formula; method; remark; result
(Ga2O3)0.58(ZnO)0.319(In2O3)0.101 glass; r2SCAN with HSE06's shift; a learned potential made the glass; refractive index at 633 nm 1.948
Si0.6Al0.4O0.938N0.575 glass; r2SCAN+rVV10; a learned potential made the glass; "density 2.913 g/cm³; Young's modulus 155 GPa; mean coordination of the cations 4.14; mean bond length 1.747 Å; formation energy -2.27 eV/atom"
amorphous Si66B34 oxide; r2SCAN with HSE06's shift; a learned potential made the glass; "theoretical Tauc gap 8.28 eV; refractive index at 633 nm 1.448"
amorphous As40Sb30Te30; r2SCAN with HSE06's shift; a learned potential made the glass; refractive index at 1550 nm 5.301
amorphous Si54B25Ca21 oxynitride with 11% N; r²SCAN; a learned potential made the glass; static dielectric constant 5.96
49.1La2O3·32.7Nb2O5·18.2TiO2 glass; r2SCAN with HSE06's shift; a learned potential made the glass; "theoretical Tauc gap 4.67 eV; refractive index at 633 nm 2.109"
88.3SiO2·7.3Al2O3·4.5Y2O3 glass; r2SCAN+rVV10; a learned potential made the glass; "density 2.536 g/cm³; Young's modulus 68.4 GPa; mean coordination of the cations 4.14; mean bond length 1.716 Å; formation energy -3.05 eV/atom"
Al0.51Si0.49O0.819N0.618 glass; r2SCAN+rVV10; a learned potential made the glass; "density 2.917 g/cm³; Young's modulus 175 GPa; mean coordination of the cations 4.19; mean bond length 1.774 Å; formation energy -2.20 eV/atom"
amorphous Si73B27 oxide; r2SCAN with HSE06's shift; a learned potential made the glass; "theoretical Tauc gap 8.10 eV; refractive index at 633 nm 1.458"
In10Ge23Te67 glass; r2SCAN with HSE06's shift; a learned potential made the glass; refractive index at 1550 nm 4.480
SiO1.405N0.396 glass; r²SCAN; a learned potential made the glass; static dielectric constant 4.75
non-crystalline Fe39Co31Si10B20; r²SCAN; a learned potential made the glass; "density 7.344 g/cm³; mean coordination 12.2; mean bond length 2.444 Å; formation energy -0.0597 eV/atom"
59.4MgO·26.7Al2O3·5.3Y2O3·8.6SiO2 glass; HSE06; a learned potential made the glass; theoretical gap with tail states 4.96 eV
SiO1.581N0.279 glass; r2SCAN with HSE06's shift; a learned potential made the glass; "theoretical Tauc gap 6.74 eV; refractive index at 633 nm 1.565"
non-crystalline Co74Ti5Si7B14; r²SCAN; a learned potential made the glass; "density 7.944 g/cm³; formation energy -0.0521 eV/atom"
amorphous Hf50Lu39Si11 oxide; r2SCAN+rVV10; a learned potential made the glass; "density 8.681 g/cm³; Young's modulus 132 GPa; mean coordination of the cations 6.09; mean bond length 2.133 Å; formation energy -3.67 eV/atom"
33.3Ta2O5·66.7TiO2 glass; r2SCAN+rVV10; a learned potential made the glass; "density 6.184 g/cm³; Young's modulus 103 GPa; mean coordination of the cations 5.67; mean bond length 1.950 Å; formation energy -3.14 eV/atom"
aluminum silicon oxynitride glass (Si/(Al+Si) = 0.3, N/(N+O) = 0.23); r²SCAN; a learned potential made the glass; static dielectric constant 8.29
Zr0.85La0.15O1.4N0.35 glass; r²SCAN; a learned potential made the glass; static dielectric constant 27.4
Sb49Se51 glass; r2SCAN+rVV10; a learned potential made the glass; "density 5.405 g/cm³; Young's modulus 21.3 GPa; mean coordination 2.64; mean bond length 2.699 Å; formation energy -0.132 eV/atom"
52ZnO·30GeO2·18WO3 glass; r²SCAN; a learned potential made the glass; static dielectric constant 10.7
(TiO2)0.5(TeO2)0.5 glass; r2SCAN with HSE06's shift; a learned potential made the glass; "theoretical Tauc gap 3.75 eV; refractive index at 633 nm 2.257"
amorphous Si66B19Zr15 oxide; r²SCAN; a learned potential made the glass; static dielectric constant 5.30
amorphous Zn75Ga20W5 oxide; r2SCAN+rVV10; a learned potential made the glass; "density 5.624 g/cm³; Young's modulus 89.1 GPa; mean coordination of the cations 4.26; mean bond length 1.953 Å; formation energy -1.72 eV/atom"
33.3La2O3·53.3HfO2·13.3PbO glass; r2SCAN with HSE06's shift; a learned potential made the glass; "theoretical Tauc gap 4.09 eV; refractive index at 633 nm 2.108"
Al0.7Si0.3O0.741N0.606 glass; r2SCAN with HSE06's shift; a learned potential made the glass; "theoretical Tauc gap 4.68 eV; refractive index at 633 nm 1.846"
amorphous As46Se54; r2SCAN with HSE06's shift; "a learned potential made the glass; this method failed a lab check: Tauc gap, between like materials"; theoretical Tauc gap 1.49 eV
amorphous Ca70Ti20Cu10; r²SCAN; a learned potential made the glass; "density 2.102 g/cm³; mean coordination 12.0; mean bond length 3.604 Å; formation energy 0.142 eV/atom"
As7Sb33Se60 glass; r2SCAN with HSE06's shift; "a learned potential made the glass; this method failed a lab check: Tauc gap, between like materials"; theoretical Tauc gap 1.41 eV
71.1SiO2·25.8TiO2·3.1B2O3 glass; r²SCAN; a learned potential made the glass; static dielectric constant 5.81
63SiO2·21.2La2O3·15.8TiO2 glass; r²SCAN; a learned potential made the glass; static dielectric constant 12.8
silicon aluminum magnesium calcium oxynitride glass (Al/(Si+Al+Mg+Ca) = 0.19, Mg/(Si+Al+Mg+Ca) = 0.18, Ca/(Si+Al+Mg+Ca) = 0.1, N/(N+O) = 0.18); r2SCAN+rVV10; a learned potential made the glass; "density 2.806 g/cm³; Young's modulus 110 GPa; mean coordination of the cations 4.38; mean bond length 1.871 Å; formation energy -2.69 eV/atom"